First-principles data

formula	space group	case	functional	remark	result
YbRh2Si2	I4/mmm	Cu substituting for Rh, 1 in 10	r²SCAN+rVV10	-	substitutional energy 2.00 eV
Ca1 Pt1 Si1	P213, cubic	-	HSE03	-	density of states within about 0.4 eV of the Fermi energy 0.244 states/eV per atom
(11-20)-oriented Cr1 Mo1 N4 W2 surface	P-6m2, hexagonal	7.0 Å slab	GGA-PBEsol	-	γ_surf 2.61 J/m2
Al1 Ge1 V6	Pm-3, cubic	neutral vanadium-on-Ge antisite, 32 atoms/cell	GGA-PBEsol	-	density of states within about 0.4 eV of the Fermi energy 1.304 states/eV per atom; net spin magnetic moment per cell 0.000 μB; largest atomic spin magnetic moment 0.000 μB
(010)-oriented Br1 H1 O1 Rb2 surface	P21/m, monoclinic	11.0 Å slab	LDA	-	electron affinity 1.95 eV
Rb4IBr3F4	Amm2	-	r²SCAN	-	harmonic mean of the directional hole effective masses 1.800 mₑ; alloy formation enthalpy from the I4/mmm parent compounds RbIF and RbBrF -5.715 meV atom⁻¹
Ge3 Se8 Sn1	C2, monoclinic	neutral V(Ge) center (site 1 of 2), 36 atoms/cell	DD-RSH-CAM	-	calculated largest gap near E_F 1.888 eV; calculated HOMO-LUMO energy gap ΔE_HL 1.888 eV
(110)-oriented Mg1 Te2 Zn1 surface	I-42d, tetragonal	6.7 Å slab	r²SCAN	-	ionization potential (IP) 5.73 eV
(100)-oriented Co2 In4 Sc5 surface	Pbam, orthorhombic	11.2 Å slab	HSE06	doubtful: it includes the strain energy of another functional's geometry	γ_surf 1.35 J/m2
SnGe4Si	P3m1	Bi substituting for Ge (next to 1 Si and 3 Sn), 1 in 16	optB88-vdW	doubtful	substitutional energy 0.95 eV
hafnium germanate	P4/nbm, tetragonal	Sc(Hf) center, 1 in every 8 substituted	HSE06	-	calculated largest gap near E_F 5.546 eV; calculated HOMO-LUMO energy gap ΔE_HL 0.000 eV; net spin magnetic moment per cell 1 μB; largest atomic spin magnetic moment 0.054 μB
Hf3Ti2TaN6	C2/m	(010) surface, 14.0 Å film	HSE06	-	density of states within about 0.2 eV of the Fermi energy 0.312 states/eV per atom